Computed values

According to r²SCAN + T-matrix and Boltzmann transport, Ge on Zn's site in ZnInGaO4 [R3m] (ordered model, charge +2, no free-carrier scattering, 1e20 defects/cm³, 300 K, relaxation-time approximation) (remark: this method missed its lab check on dopants that give free carriers; the defect's scattering is probably a little low; the real, disordered material conducts heat much less well) has a phonon mean free path (MFP) at which cumulative κ reaches 50% of the total of 200 nm.